CoNiAl2 (space group P4/mmm), (110) surface, 4.1 Å film by DFT (PBE) => average nearest-neighbor distance ⟨d$_{NN}$⟩ 2.473 Å, film thickness t from the outermost nuclear positions 2.188 Å, shortest nearest-neighbor distance 2.469 Å
monoclinic Sn$_3$GeSi$_2$N$_8$ (space group C2), point defect Al$_{Si}$, 1/4 substitution by DFT (PBE) => a 9.945 Å, unit-cell edge length b 7.181 Å, c 6.942 Å, average distance from the dopant site to its 4 nearest neighbors 1.875 Å, relative change in volume per atom 1.790 %
low-cristobalite GaPO$_4$, (110) facet, 14.5-Å-thick slab by DFT (LDA) => ionization energy 8.8 eV
SnSiGe2 (space group P3m1), (11-20) surface, 4.1 Å film, hydrogen-capped by DFT (PBEsol) => E$_{vac}$ − E$_{CBM}$ 2.9 eV
orthorhombic Ga$_3$As$_2$Sb (space group Imm2), (010) facet, 6.2-Å-thick slab by revPBE => electron work function 4.4 eV
PtPdSi (space group I-4m2), (100) surface, 8.1 Å film by DFT (r2SCAN) (remark: doubtful: it includes the strain energy of another functional's geometry) => surface energy per unit area 1.4 J/m2
rhombohedral Au (space group R$\bar{3}$m) by DFT (PBE) => c-axis resistivity scaling figure of merit (ρ$_{0λ}$) 8.436 10⁻¹⁶ Ω m²
tetragonal FeAg (space group P4/mmm) by EAM (force field) (remark: doubtful: the cell and its end members may not have kept one structure) => alloy formation energy referenced to the Fm$\bar{3}$m phases of silver and iron -6.801 meV atom⁻¹
orthorhombic In$_2$GaAlSb$_2$As$_2$ (space group Pmm2) by DFT (r2SCAN) (remark: doubtful: it includes the strain energy of another functional's geometry) => mixing energy relative to In$_2$GaAlSb$_4$ and In$_2$GaAlAs$_4$ in the Pmm2 structure 29.49 meV atom⁻¹
Nb$_4$S$_2$Te$_5$Se, ultrathin sheet by r²SCAN+rVV10 (remark: doubtful: it includes the strain energy of another functional's geometry) => mixing enthalpy ΔH$_{mix}$ with respect to Nb$_2$SSe$_3$ and Nb$_2$STe$_3$ in the same 2D structure -3.886 meV atom⁻¹
YScInN3 (space group P3m1) by MACE-MPA-0+D3(BJ) (machine-learned potential) => elastic stiffness c44 97.13 GPa
Ga3Al2Sb5 (space group R3m), (11-20) surface, 8.8 Å film by PET-MAD-S 1.6 (machine-learned potential) => surface energy per unit area 0.6 J/m2